Simulation summary

Q: What does DFT-PBEsol give for Fe₂S₃N (No. 6)?
A: The FeN₂–FeS₂ mixing energy (Pnnm endmembers as reference) is 217.1 meV atom⁻¹, the Poisson's ratio (Voigt–Reuss–Hill average) is 0.220, the longitudinal sound velocity vl (polycrystalline) is 8.342 km/s, the aggregate shear-wave velocity VS is 4.999 km/s and the θD^el is 728.2 K.